Calculated properties

formula  system  method  Si-C internuclear distance across the new bond in the optimized product structure [Å]  Si-H internuclear distance across the new bond in the optimized product structure [Å]
otherwise H-covered 4H-SiC(0001) with bilayer steps  reaction SiH2(g) + CH3* → CH2(SiH3)* (insertion in a surface bond) at a surface C atom at a step's edge, a neighbouring C bears H, 2.62 nm² cell  r2SCAN+rVV10  1.90  1.48